First-principles data

When MgHf2O5 (magnesium hafnium oxide) in Cmcm ((010) in-plane biaxial strain of +0.5%) is calculated with PBEsol (remark: doubtful), the electron effective mass is 0.47 m0.

When CdCo2O3 in I-4m2 is calculated with PET-OMat-S (machine-learned potential) (remark: not the ground state), the polycrystalline shear modulus in the Voigt-Reuss-Hill approximation is 26.18 GPa, the Young's modulus E in the Hill approximation is 72.97 GPa, the C11 is 169.9 GPa, the C12 is 77.60 GPa, the C13 is 104.8 GPa and the C33 is 122.5 GPa.

We ran CHGNet 0.3.0 (machine-learned potential) on VNbO4 (vanadium niobium oxide) in Pc ((001) in-plane biaxial strain of -1.6%) and found that its average volume per atom is 11 A^3/atom.

When TaNbO5 in Pm (+2% uniaxial strain along [001]) is calculated with HSEsol, the calculated E_g (direct) is 4.211 eV.